Calculated properties

According to PET-OMat-S (machine-learned potential), the (111) face of La₆NiSn₂ (space group Fm3̄m) (slab thickness = 5.9 Å) has a surface energy of 0.4 J/m².
According to HSE06, FeBi₂SnO₆ (space group P2₁/c) has a cell length a of 5.521 angstrom, a lattice constant b of 6.027 angstrom, a unit cell dimension c of 9.457 angstrom, a volumetric mass density of 8.829 g/cm³, a mean nearest-neighbor separation of 2.098 angstrom and a lattice parameter β (conventional cell) of 124.6 °.
According to r2SCAN, the (100) face of Sb₅Se₅S₂ (space group C2/m) (slab thickness = 13.1 Å) (remark: doubtful) has a work function of 4.4 eV.
At the HSE06 level, Se substituting for N (site 2 of 3) in α-P3N5 (space group C2/c) (1 in 20) shows a cell length a of 8.229 angstrom, a lattice constant b of 5.844 angstrom, a unit cell dimension c of 9.266 angstrom, an average of the 3 shortest interatomic distances from the doping site of 2.305 angstrom and a change in cell volume per atom of 2.013 %.
At the r2SCAN+D3(BJ)-ATM level, a neutral hydrogen interstitial defect (Hᵢ) in ordered HfS₁.₅Se₀.₅ (space group P2₁/m) (24 atoms per supercell) shows a calculated width of the largest electronic gap close to EF of 0.883 eV and a calculated HOMO-LUMO gap of 0.000 eV.
At the r2SCAN+D3(BJ)-ATM level, Zr₂Ti₃NbN₆ (space group Pmm2) shows an average DOS within approximately ±0.4 eV of the Fermi level of 0.412 states/eV per atom.
At the PET-OMat-S (machine-learned potential) level, silver substituting for bismuth (Ag_Bi) in anti-ThCr2Si2-type La₂BiO₂ (on 1 of 5 sublattice sites) shows a substitution energy of 0.9 eV.
According to PBEsol, a (110) film of Ta3In (about 7 Å thick, with Pb for the outermost In) has an average DOS within approximately ±0.2 eV of the Fermi level of 0.871 states/eV per atom.
According to PBEsol, MnPdS₂ (space group R3̄m) (remark: doubtful: it relaxed to a cell whose proportions differ from the given one's by over 8%) has an average DOS within approximately ±0.2 eV of the Fermi level of 0.569 states/eV per atom, an average Fermi velocity of 3.051 10⁵ m/s, a spin polarization P close to the Fermi level of 35.97 %, a G_Hill of 43.90 GPa, an isotropic Young's modulus in the Voigt–Reuss–Hill (VRH) scheme of 115.5 GPa and a C11 of 121.9 GPa.
According to sX-LDA, AgTl3Te2 (space group P21/c) has a calculated minimum vertical band gap of 0.856 eV.
At the HSE06 level, a (101̄0) thin film of Ti₃Ni₃GeSi₂ (roughly 10 angstroms thick, using the ordered phase's crystallographic axes, outermost silicon atoms replaced by lead) shows a work function of 3.8 eV.
According to rVV10, a neutral oxygen interstitial defect (Oᵢ) in PtSTe (space group C2/m) (36-atom simulation cell, with respect to the elemental phases) has an energy of formation of -0.9 eV.
At the PBEsol level, Rb₂MnI₆ (space group Fm3̄m) (remark: doubtful: the moment doesn't fit the electron count, so bands are partly filled on this k-mesh) shows a calculated HOMO-LUMO gap of 0.000 eV.
According to r2SCAN, the (101̄0) face of ScCoGe (space group P6̄2m) (slab thickness = 22.0 Å) has an average DOS within approximately ±0.2 eV of the Fermi level of 0.615 states/eV per atom.
At the r2SCAN+SOC level, Pd2Si (space group P31m) shows an average DOS within approximately ±0.4 eV of the Fermi level of 0.202 states/eV per atom.
At the PBEsol level, ordered Mn₂CoSi₀.₅Ge₀.₅ (space group P4̄m2) (remark: doubtful: the cells may be in different spin or electronic states, so their differences needn't come from the stated change) shows an enthalpy of mixing ΔH_mix from the F4̄3m end members Mn₂CoGe and Mn₂CoSi of 1.110 meV/atom.
At the r2SCAN level, the (001) face of Sr₃SeTe₂ (space group Immm) (slab thickness = 20.6 Å) shows a surface energy of 0.6 J/m².
According to MS1, the (100) face of Ti₃CuGa₃ (space group C2/m) (slab thickness = 9.8 Å) has a calculated energy gap of 0.0 eV.
At the mBEEF level, the (100) face of Pd₃In (space group Pmmn) (slab thickness = 6.9 Å) (remark: doubtful: it includes the strain energy of another functional's geometry) shows a surface energy of 1.1 J/m².
According to r2SCAN, the (100) face of WRhNi₆ (space group I4/mmm) (slab thickness = 7.3 Å) has a net spin moment of 0.2 μB/atom.
According to SCAN+rVV10, the (100) face of Ba₂InTe₄ (space group P2₁/m) (slab thickness = 7.8 Å) has an average DOS within approximately ±0.2 eV of the Fermi level of 0.094 states/eV per atom.
At the r2SCAN+SOC level, the (110) face of NbRu₂RhAl₂ (space group P4mm) (slab thickness = 4.3 Å) shows a work function of 4.6 eV.
At the PBEsol+DMFT level, Mn₂PtAg (space group F222) shows a maximum dynamically screened moment of a d shell in the paramagnetic state of 3.909 μ_B and a largest instantaneous d-electron local moment of 3.999 μ_B.
According to AM05, neutral antisite magnesium on the lanthanum sublattice (Mg_La) in MgLaRh₄ (space group F4̄3m) (24-atom simulation cell, with respect to the elemental phases) (remark: doubtful: it includes the strain energy of another functional's geometry) has an energy of formation of 1.5 eV.